Within DFT-r2SCAN, a Zn atom (bonded to 4 O; 2.97 Å from the defect) at an O vacancy holding one H (charge -1; as H on metal; the missing O was bonded to 1 In, 1 Ga and 1 Zn; nearest metals Zn at 1.8 Å, In at 2.4 Å, Ga at 2.8 Å, In at 2.9 Å and Zn at 3.0 Å) in low-density a-InGaZnO<sub>4</sub> (ρ = 5.53 g/cm³) (remark: such values missed their lab check; a learned potential made the glass; metals trap two of the electrons, and in HSE06 such forms are almost never as stable as charge +1; includes a lasting rearrangement of the glass) is found to have a ⁶⁷Zn quadrupolar coupling constant C_Q of 6.7 MHz and an EFG asymmetry parameter η of 0.57.

Within HSE06 on r²SCAN geometries, a Zn atom (bonded to 4 O at 1.89 to 2.13 Å) (the higher in coupling of 2 such) in amorphous Ga-Zn mixed oxide with a molar Ga-to-Zn ratio of 1:5 (defect-free quenched configuration #1) (remark: such values missed their lab check; a learned potential made the glass) is found to have a ⁶⁷Zn quadrupolar coupling constant C_Q of 34.9 MHz.